Task: estimate the r2SCAN-D4//PBE0-D3(BJ) result for the gas-phase reaction WF6 → WF5 + F.
Answer: reaction enthalpy at 298 K 525.3 kJ/mol

Q: What does r2SCAN-D4//PBE0-D3(BJ) give for the gas-phase reaction BiMe3 + NH3 → BiMe2(NH2) + CH4 (remark: not checked against measurements)?
A: The reaction enthalpy at 298 K is -14.3 kJ/mol.

Q: What does PBE0-D3(BJ) give for the gas-phase reaction Nb((CH3)3CN)(N(CH3)2)3 → Nb(N(CH3)2)3 + (CH3)3CN (remark: not checked against measurements; a species has a lower, rearranged form)?
A: The reaction enthalpy at 298 K is 525.8 kJ/mol and the entropy of reaction at 298 K and 1 bar is 205 J/(mol K).

Q: What does ωB97M(2)//PBE0-D3(BJ) give for the gas-phase reaction Si(nPr)Cl3 + NH3 → Si(nPr)Cl2(NH2) + HCl?
A: The reaction enthalpy at 298 K is 26.8 kJ/mol.